Simulation summary

crystal & space group & system & method & remark & result & experimental value \\
\hline
α-Fe₆Ga₅ & - & (112̄) slab & r²SCAN & - & surface energy γ 1.68 J m-2 & - \\
Sr₆NbO₈ & #225 & - & HSE06 & - & calculated E_g^dir 1.42 eV & - \\
RuIr7 & Fm-3m & - & r²SCAN & - & bulk modulus K 373 GPa & - \\
Au₅Sn & #155 & - & r²SCAN & - & calculated E_g 0.00 eV & band gap = 0 eV (a metal, no gap) \\
Sc₅O₂ & #12 & temperature: 1600 & PET-MAD & - & difference between the highest and lowest coefficients of linear thermal expansion along the lattice axes over 300–1600 K, from molecular dynamics with a universal machine-learning interatomic potential 1.6 ppm/°C & - \\
AgAl₃As₂Te₂ & #115 & pair: Ag Al & a learned potential & - & minimum MLIP antisite pair formation energy (cells relaxed with the MLIP, not with DFT) 1.37 eV; energy above the parent crystal of the most favorable other chemical ordering, from a machine-learning interatomic potential in cells optimized by it and not by DFT (smallest cells, or any if clearly below the parent) 206 meV atom⁻¹ & - \\
β1-NiZn & P4/mmm & (101) surface & r²SCAN & on (101), with the saddle 0.32 eV below the gas & ΔE‡_diss from H₂S(g) (r²SCAN) 0.00 eV & - \\
MgSc₆S₈ & #2 & - & r²SCAN & - & mass per unit volume 3.25 g/cc; E_hull (compound itself excluded from the hull) 27 meV atom⁻¹; cohesive energy (E_coh) 5.39 eV atom⁻¹; DOS at E_F 0.39 per eV per atom & - \\